Compound & Symmetry & Theory & Result \\
\hline
CsRbSnS3 & C2/m & r2SCAN+rVV10 & zz component of the Cs electric-field-gradient tensor in its principal axis system 5.63 ×10²¹ V/m²; EFG asymmetry parameter η at the Cs site 0.09; unsigned quadrupole coupling constant (QCC) of Cs 0.467 MHz; highest-frequency Cs NQR line 0.100 MHz; zz component of the Rb electric-field-gradient tensor in its principal axis system -1.86 ×10²¹ V/m²; EFG asymmetry parameter η at the Rb site 0.69 \\
trigonal Cs3Ag2CdCl9 & P-3m1 & r2SCAN+rVV10 & zz component of the Ag electric-field-gradient tensor in its principal axis system -0.24 ×10²¹ V/m²; EFG asymmetry parameter η at the Ag site 0.00; zz component of the Cd electric-field-gradient tensor in its principal axis system -0.51 ×10²¹ V/m²; EFG asymmetry parameter η at the Cd site 0.00 \\
hexagonal HoCuPb & P63/mmc & DFT-r2SCAN & zz component of the Cu electric-field-gradient tensor in its principal axis system 2.85 ×10²¹ V/m²; EFG asymmetry parameter η at the Cu site 0.00; unsigned quadrupole coupling constant (QCC) of Cu 15.1 MHz; highest-frequency Cu NQR line 7.57 MHz; zz component of the Pb electric-field-gradient tensor in its principal axis system 7.33 ×10²¹ V/m²; EFG asymmetry parameter η at the Pb site 0.00 \\
RbTlAgI3 & P21/m & r2SCAN+rVV10 & zz component of the Rb electric-field-gradient tensor in its principal axis system 1.97 ×10²¹ V/m²; EFG asymmetry parameter η at the Rb site 0.98; unsigned quadrupole coupling constant (QCC) of Rb 6.37 MHz; highest-frequency Rb NQR line 3.66 MHz; zz component of the Tl electric-field-gradient tensor in its principal axis system 8.63 ×10²¹ V/m²; EFG asymmetry parameter η at the Tl site 0.34 \\